Within PBEsol on HSE06 geometries, a nearest-neighbor La_Hf–Nb_Hf pair in monoclinic hafnium oxide (space group P2_1/c) (charge +2, spin 1, about C1 symmetry, nucleus: Nb with 7 O at 1.87 to 2.27 Å, part of the defect, 7.77 Å from the atom with the most spin) (remark: not checked against measurements; the sign means little, as η is near 1) is found to have a ⁹³Nb quadrupole coupling constant e²Qq/h of 73.6 MHz.